DFT results

| Compound | Symmetry | System | Functional | Result |
|---|---|---|---|---|
| MgB2C2 | Pnnm | - | r2SCAN+rVV10 | elastic shear modulus 129 GPa; Young modulus 301 GPa |
| HfYN2 | R-3m | - | G0W0 from r2SCAN | τ_e at 2 eV (G₀W₀) 7.2 fs; G0W0 electron inelastic scattering length at 2 eV 6.5 nm; G0W0 electron inelastic scattering length at 5 eV 1.4 nm; G0W0 hole lifetime at 2 eV 5.5 fs; hole IMFP at 2 eV (G0W0) 4.3 nm |
| Ni7O8 | Fm-3m | temperature: 300 | Boltzmann equation in r2SCAN+U | mean relative phonon linewidth at 300 K (r2SCAN+U) 1.5 % |
| ScAg5 | C2/m | - | r²SCAN | K_0 97 GPa |